## Pt<sub>2</sub>Pd<sub>12</sub>CdAg (space group I4/mmm, No. 139)
r²SCAN results
density ρ: 12.74 g cm⁻³
average distance from each atom to its closest neighbor: 2.772 Å
lattice parameter a: 5.557 Å
lattice parameter c: 15.93 Å
mean separation ⟨d⟩ between cadmium and its 12 closest neighbors: 2.809 Å
mean separation ⟨d⟩ between silver and its 12 closest neighbors: 2.804 Å